r²SCAN predicts that LiAlC in P63mc has a magnetization M of 0.0 μ_B/atom.
r2SCAN+rVV10 predicts that Ta8SnBi in P4mm has a magnetization M of 0.0 μ_B/atom.
r²SCAN gives CsYSeS in P21/m a magnetization M of 0.0 μ_B/atom.
r²SCAN gives Na3Sr2NbO6 in Fddd a magnetization M of 0.0 μ_B/atom.
r²SCAN gives Gd3Al4SiO11N in F222 (remark: the magnetic order is undecided) a magnetization M of 0.0 μ_B/atom.
r2SCAN+rVV10 gives GaHfSe3 in R3m a magnetization M of 0.0 μ_B/atom.
r²SCAN gives Mg5In2Ga4O8(PO4)4 in C2/m a magnetization M of 0.0 μ_B/atom.
r2SCAN+rVV10 gives Rh2Si3Te3 in R-3 a magnetization M of 0.0 μ_B/atom.
r²SCAN predicts that Cu2TiO3 in Pccm has a magnetization M of 0.0 μ_B/atom.
r²SCAN gives Fe3AlSb in I4/m a magnetization M of 1.5 μ_B/atom.
r2SCAN+rVV10 gives La24AcAs23 in I422 a magnetization M of 0.0 μ_B/atom.
HSE06 predicts that SrMn3InAl7Te16 in P1 has a magnetization M of 0.0 μ_B/atom.
r²SCAN predicts that ScNbN2 in P63/mmc has a magnetization M of 0.0 μ_B/atom.
r2SCAN+U predicts that Ni19FeO20 in P-1 has a magnetization M of 0.1 μ_B/atom.
r²SCAN gives RbCuPtS3 in P-31m a magnetization M of 0.0 μ_B/atom.
r2SCAN+rVV10 predicts that Sr3Au2Zn3 in Cmcm has a magnetization M of 0.0 μ_B/atom.